DFT-HSE06 predicts that monoclinic ordered BaMgTe₁.₅Se₀.₅ (space group Pm) (remark: doubtful: it includes the strain energy of another functional's geometry) has an energy of mixing ΔE_mix (reference states: BaMgTe₂ and BaMgSe₂, both in space group R3m) of 8.987 meV atom⁻¹.